CdMgO8Zn6 (space group Cm, monoclinic); LAK (remark: doubtful: it includes the strain energy of another functional's geometry); excess enthalpy over a mechanical mixture of Cm CdZn3O4 and Cm MgZn3O4: 6.490 meV/atom